Computed values

When a substitutional silicon dopant in Cu (space group #225) is calculated with optB86b-vdW on r2SCAN geometries (remark: not checked against measurements), the solution energy (against bulk Si) is -0.18 eV.